When Heusler Co2MnGa ((111)-plane biaxial strain: +1%) is calculated with WC, the magnetic moment per atom is 1.02 μB/atom. As measured, unstrained Co2MnGa (L21, Fm-3m) has a saturation moment per atom of 1.01 μB (spontaneous magnetisation at 4.2 or 5 K).
When monoclinic Zr2P2O (space group C2/m, #12) ((100)-plane biaxial strain: -1%) is calculated with PBEsol (remark: without LO-TO splitting), the highest-frequency Γ mode without LO–TO splitting is 599 cm^-1.
When LiNbO3-type zinc tin trioxide (ε_[1-100] = +4.5%, uniaxial) is calculated with HSE06, the theoretical lowest direct band-gap energy E_dir is 2.912 eV. Experiment gives unstrained ZnSnO3 (R3c) a band gap of 3.4 eV.
When orthorhombic BaAg2AlS4 (space group I222, #23) is calculated with r²SCAN, the theoretical E_g is 0.00 eV.
When cubic Sr2MnSO6 (space group Fm-3m, #225) is calculated with r2SCAN+rVV10 (remark: not the ground state), the magnetic moment per atom is 0.50 μB/atom.
When orthorhombic NbMoRuPt (space group Pmmm, #47) is calculated with OFR2, the formation enthalpy is -0.33 eV atom⁻¹.
We ran PBEsol on trigonal HfSn2O6 (space group P-31m, #162) (ε = +2.4% along [0001], all other strain components zero) (remark: doubtful: two programs disagree under PBEsol) and found that its extraordinary minus ordinary refractive index is -0.047.
We ran r²SCAN on rhombohedral In5Ga2As7 (space group R3m, #160) (constrained to the In5Ga2P7 lattice) and found that its mean nearest-neighbour distance is 2.482 Å and its As-site bond length averaged over the 4 nearest neighbours is 2.506 Å.
When cubic LaAu5 (space group F-43m, #216) is calculated with vdW-DF3-opt1, the formation enthalpy is -0.51 eV atom⁻¹.
We ran PBEsol on monoclinic ordered Sr2Zn0.5Cd0.5Bi2 (space group Cm, #8) (under biaxial strain of +3.6% in the (001) plane, other dimensions fixed) and found that its strain energy is 22.44 meV per atom and its mean in-plane stress σ_∥ (positive = tensile) is 2.731 GPa.
We ran r²SCAN on monoclinic YTeF (space group C2/m, #12) and found that its volume is 24.5 A^3/atom.
We ran PET-OMAD-S (machine-learned potential) on Ti2RhPdGa2 (space group P-6m2) and found that its volume is 14.5 A^3/atom.